Computed values

Formula	Symmetry	Functional	Result	lab value
KPd₂Br₅	C2/c, no. 15	r2SCAN+rVV10	D_calc 4.81 g/cm^3; energy above the lowest-energy combination of other phases 67 meV atom⁻¹; E_coh per atom 2.89 eV atom⁻¹	-
MnScO(AsO₄)	C2/c, no. 15	r2SCAN+U	D_calc 4.04 g/cm^3; energy above the lowest-energy combination of other phases 28 meV atom⁻¹	-
Ra3Fe4CrO12	C2	r2SCAN+U	D_calc 5.54 g/cm^3; energy above the lowest-energy combination of other phases 14 meV atom⁻¹	-
RhO(OH)	Pmn2₁, no. 31	r2SCAN	D_calc 6.84 g/cm^3	-
YFe4Co8	I4/mmm	r2SCAN	D_calc 8.04 g/cm^3; energy above the lowest-energy combination of other phases 75 meV atom⁻¹; E_coh per atom 4.76 eV atom⁻¹; electronic density of states at the Fermi level N(EF) 0.87 per eV per atom	-
LiNbN₂	Pc, no. 7	r2SCAN	D_calc 4.70 g/cm^3; energy above the lowest-energy combination of other phases 66 meV atom⁻¹; E_coh per atom 5.47 eV atom⁻¹	-
BaV₂O₅F	P1, no. 1	r2SCAN+U	D_calc 4.04 g/cm^3	-
Li₂Si₂O₅	Aea2, no. 41	r2SCAN	D_calc 2.52 g/cm^3; energy above the lowest-energy combination of other phases 7 meV atom⁻¹; E_coh per atom 5.79 eV atom⁻¹	Li2Si2O5 (phase not stated): density 2.454 g/cm³